compound & system & functional & remark & result \\
\hline
pristine RuAl(110) & surface Ru atom (bonded to 6 Al and 4 Ru, and to I of the adsorbate; 0.1 Å above the adsorbate-free surface's top heavy atom; one of 2 alike) beside reacted HI (split into I (on Ru) and H (on Ru)), coverage 1.00 per nm² & PBEsol ΔSCF on r²SCAN+rVV10 geometries & its lab check passed, but had no case like this; its calibration, in a metal, may not carry over; other products may be lower & Ru 3d5/2 binding energy (referenced to the Fermi level, calibrated to one measured line) 278.73 eV \\
bare Ru(0001) & surface Ru atom (bonded to 9 Ru, and to N of the adsorbate; 0.1 Å above the adsorbate-free surface's top heavy atom) beside the adsorbed product of the step NH3 → NH2* + H* (NH3 dissociates at a bond to H), coverage 0.99 per nm² & r²SCAN ΔSCF on r²SCAN+rVV10 geometries & the product may have lower forms & Ru 3d5/2 binding energy (referenced to the Fermi level, calibrated to one measured line) 279.87 eV; Ru 3d5/2 binding energy shift relative to the substrate peak -0.13 eV; Ru 3d5/2 BE shift from the substrate line (initial-state part only) -0.08 eV; relaxation contribution to the Ru 3d5/2 chemical shift with respect to the substrate peak -0.05 eV \\